1. Be₂YNbSi₂ (space group P-3m1): optB88-vdW density of states within about 0.4 eV of the Fermi level 0.248 states/eV per atom
2. Bi₂SSe₂, freestanding sheet, bilayer, 0° twist, Se atop Bi: r²SCAN+rVV10 ionization energy 5.88 eV